DFT results

We ran r2SCAN+D3(BJ) on KRb3Bi8 (space group #115) (remark: doubtful: it includes the strain energy of another functional's geometry) and found that its mixing energy relative to KBi2 and RbBi2 in the Fd-3m structure is 0.576 meV atom⁻¹.